Calculated properties

Q: What does DFT (r2SCAN) give for tetragonal intermetallic Ti₃W₂Zn [#123]?
A: The heat of formation is 0.0 eV per atom.

Task: estimate the hybrid DFT (HSE06) result for In_Ge in orthorhombic GeO₂ [#40] (substitution level 1/12).
Answer: a-axis lattice constant 8.760 Å, cell parameter along the b axis 9.214 Å, c 5.167 Å, mean dopant–neighbour distance over the 4 closest atoms 2.052 Å and relative change in volume per atom 3.550 %